DFT results

- Co3Pd2Ni3(11-20) (R3m), 5.1-Å-thick slab: r2SCAN+rVV10 workfunction 4.52 eV
- VNi2Al3 (P4/mmm): WC (remark: doubtful: it includes the strain energy of another functional's geometry) heat of formation -0.52 eV atom⁻¹